| compound | symmetry | system | method | remark | formation energy [eV] |
|---|---|---|---|---|---|
| GaAl2Sb3 | P2, #3 | neutral Ga antisite on the Sb site (Ga_{Sb}) (next to 3 Al and 1 Ga), 24 atoms per supercell, pure elements as reference | PET-OMat-S (machine-learned potential) | - | 1.55 |
| NpOSe | P4/nmm | neutral Se vacancy, 24-atom cell, from the pure elements | GGA-PBEsol | - | 1.96 |
| SrAu4ZnIn | I-4m2, #119 | neutral O interstitial defect (O_{i}), 28 atoms per supercell, pure elements as reference | GGA-PBEsol | - | -1.03 |
| Pb2CdSe2Te | P-3m1, #164 | neutral H interstitial defect (H_{i}), 24 atoms per supercell, pure elements as reference | r²SCAN | - | 1.49 |
| Pb5SnS5Se | Pm, #6 | neutral Se antisite on the S site (Se_{S}) (site 5 of 5), 24 atoms per supercell, pure elements as reference | LDA | doubtful: it includes the strain energy of another functional's geometry | 0.09 |
| Nb5MoSn2 | P-4m2, #115 | neutral C interstitial defect (C_{i}), 32 atoms per supercell, pure elements as reference | GGA-PBEsol | - | 1.21 |
| SnGe3SeTe3 | R3m, #160 | neutral Ge-site vacancy (V_{Ge}) (site 2 of 3), 32 atoms per supercell, pure elements as reference | GGA-PBEsol | - | 0.20 |
| Ta4NbV3C4 | P3m1, #156 | neutral C-site vacancy (v_{C}) (next to 3 Nb and 3 Ta), 48 atoms per supercell, pure elements as reference | GGA-PBEsol | - | 3.02 |
| Y2PtSi3 | Fmmm, #69 | neutral Y-site vacancy (V_{Y}) (next to 4 Pt and 8 Si), 24 atoms per supercell, pure elements as reference | HSE | doubtful: it includes the strain energy of another functional's geometry | 4.55 |
| CaCu6As2 | P4/mmm, #123 | neutral Cu-site vacancy (V_{Cu}) (14-fold site), 36 atoms per supercell, pure elements as reference | GGA-PBEsol | - | 1.17 |
| Ta3W3Mo | R3m, #160 | neutral Mo-site vacancy (V_{Mo}), 28 atoms per supercell, pure elements as reference | PET-OMAD-S (machine-learned potential) | - | 4.55 |
| CuTl2PbN6O12 | Fmmm, #69 | neutral Cu antisite on the Tl site (Cu_{Tl}), 44 atoms per supercell, pure elements as reference | TM | doubtful: it includes the strain energy of another functional's geometry | 2.38 |